DFT results

When the (101) face of IrPtSn4 intermetallic (P4/mmm) (11.1 Å film) is calculated with BLYP, the work function is 3.8 eV.

When the (100) surface of YPt2Cu2 (I4/mmm) (3.7 Å film) is calculated with r2SCAN, the work function is 4.1 eV.

We ran LDA on the (110) surface of Mn2FeAs (F-43m) (4.0 Å film) and found that its work function is 3.7 eV.

We ran HSE06 on a (110) surface slab of Ir2CoZn intermetallic (about 8 Å thick, with Ni for the outermost Co) (remark: doubtful) and found that its work function is 4.9 eV.